Computed values

clean (0001) surface of ruthenium, reaction [C4H9S]* + Hf(NO3)4 → NO3* + [C4H9S]Hf(NO3)3 at a full inhibitor layer of butanethiol (bound by BuSH → C4H9S* + ½ H2; 5.7 per nm²), 1.57 nm² slab cell, gas phase at 10 Pa by transition-state theory on optB88-vdW//r2SCAN+rVV10 (remark: not checked against measurements; from a constrained structure, not a true saddle; the adsorbed precursor is ionized, so this holds only at about one per cell; with estimated vibrations) → log10 of the rate constant from the adsorbed state in s⁻¹ at 250 °C -27.1